Task: estimate the r²SCAN result for majindeite (Mg₂Mo₃O₈) (remark: doubtful: this method may have relaxed the cell to another structure than the given one).
Answer: formation energy -2.42 eV atom⁻¹